Simulation summary

Task: estimate the GFN1-xTB (tight binding) result for Se3 W1 (#130) (remark: doubtful: it relaxed to a cell whose proportions differ from the given one's by over 8%).
Answer: volume per atom 25.9 A^3/atom

Q: What does r2SCAN meta-GGA give for Ge1 S8 Si1 Sn2 (#47)?
A: The volume per atom is 21.3 A^3/atom.